compound  symmetry  system  theory  remark  strain energy per atom [meV atom⁻¹]  average in-plane stress (tensile positive) [GPa]
SiSn  Cm  -2% biaxial strain in the (100) plane  PET-OMAD-S (machine-learned potential)  -  7.372  -2.277
PdCo  R-3m  -1.5% biaxial strain in the (0001) plane  MEAM (force field)  not the ground state  6.205  -5.249
NiAl  R-3m  +4.5% biaxial strain in the (0001) plane, other dimensions held  SevenNet-l3i5 (machine-learned potential)  -  46.68  11.67
Mo2Nb  No. 164  +3.6% biaxial (0001) strain at constant perpendicular cell length  PET-OMAD-S (machine-learned potential)  -  57.92  15.01